First-principles data

Task: estimate the r²SCAN on HSE06 geometries result for Ru on Al's site in wurtzite AlN (P63mc) (charge -2, spin 3/2, about C3v symmetry, nucleus: N with 3 Al at 1.81 to 1.82 Å and 1 Ru at 2.21 Å, 2.21 Å from the atom with the most spin, mean of 3 alike).
Answer: ¹⁴N quadrupole coupling constant e²qQ/h 0.72 MHz and atomic spin population (Voronoi partitioning) 0.103 electrons